DFT results

hexagonal Pd3InSn2 in P6/mmm, P6/mmm configuration, 30% heteroatomic pairs / r2SCAN (remark: doubtful) / E_rel (reference: P6/mmm ordering, 60% unlike pairs): 31.61 meV atom⁻¹